tetragonal TaNbC2 (tantalum niobium carbide) (P4/nmm, #129) / PBEsol / second-order elastic constant C33 787.0 GPa / second-order elastic constant C44 185.6 GPa / Hill-averaged Poisson ratio 0.215 / polycrystalline P-wave velocity 7.567 km/s / isotropic aggregate V_S 4.559 km/s / elastic Debye temperature θ_D 675.4 K
rhombohedral Ca4AgAu2Bi intermetallic (R-3m, #166) / r2SCAN / second-order elastic constant C33 45.41 GPa / second-order elastic constant C44 20.43 GPa / mixing energy relative to Ca4Ag3Bi and Ca4Au3Bi in the R-3m structure -12.24 meV/atom / Hill-averaged Poisson ratio 0.309 / polycrystalline P-wave velocity 3.048 km/s / isotropic aggregate V_S 1.601 km/s